compound	space group	case	theory	remark	result
InGa3N2Sb2	R3m	-	DFT-LDA	-	atomic volume 20 Å³ per atom
TiSi	Cmmm	+1% biaxial strain in the (010) plane, other dimensions held	MACE-MPA-0 (machine-learned potential)	without LO-TO splitting	highest optical phonon frequency at Γ 351 cm^-1